Compound; Symmetry; expt.; Theory; Result
MnFeCo4Si2; P4/mmm; -; r2SCAN; "density 7.67 g/cm³; energy above competing phases -12 meV/atom; cohesive energy 4.97 eV/atom; states at Fermi level 0.18 per eV per atom"
aluminum; P-3m1; Al (Fm-3m): density 2.7 g/cm³ (cast), cohesive energy 78 kcal/mol (298 K); r2SCAN; "density 2.75 g/cm³; energy above competing phases 55 meV/atom; cohesive energy 3.54 eV/atom; states at Fermi level 0.37 per eV per atom"
ErScNi; Pnma; -; BEEF-vdW; "density 7.20 g/cm³; states at Fermi level 1.07 per eV per atom"
Y7Cu3Te12; P1; -; r2SCAN+rVV10; "density 5.77 g/cm³; energy above competing phases 15 meV/atom; cohesive energy 4.65 eV/atom"
Bi2O2(SO4); C2/c; -; r2SCAN+rVV10; "density 7.80 g/cm³; energy above competing phases -60 meV/atom; cohesive energy 4.36 eV/atom"
Zr4Si4As2SeS; P4mm; -; r2SCAN; "density 5.67 g/cm³; energy above competing phases 56 meV/atom; cohesive energy 5.42 eV/atom; states at Fermi level 0.27 per eV per atom"
Ca4Ir7Ge6; Im-3m; -; r2SCAN; "density 11.11 g/cm³; energy above competing phases 62 meV/atom; cohesive energy 5.45 eV/atom; states at Fermi level 0.43 per eV per atom"
Zr5In7Ga5Sn3; Cccm; -; r2SCAN; "density 7.90 g/cm³; energy above competing phases 37 meV/atom; cohesive energy 3.84 eV/atom; states at Fermi level 0.20 per eV per atom"
Tl5Bi3O; I4/mcm; -; r2SCAN+rVV10; "density 10.75 g/cm³; energy above competing phases 146 meV/atom; cohesive energy 2.60 eV/atom; states at Fermi level 0.54 per eV per atom"
BaCu2Te2; I4/mmm; -; r2SCAN+rVV10; "density 6.80 g/cm³; energy above competing phases 66 meV/atom; cohesive energy 3.92 eV/atom"
BaClF; Pnma; BaClF (tetragonal, P4/nmm): density 4.51 g/cm³ (291 K); r2SCAN; "density 4.69 g/cm³; energy above competing phases 25 meV/atom; cohesive energy 5.02 eV/atom"
lanthanum oxytelluride; I4/mmm; -; r2SCAN; "density 6.47 g/cm³; cohesive energy 6.47 eV/atom"